Computed values

HfSe5SnTeZr in Cm; r2SCAN+rVV10+SOC; ΔH_mix relative to Hf2SnSe5Te (Cm) and Zr2SnSe5Te (Cm): -0.981 meV/atom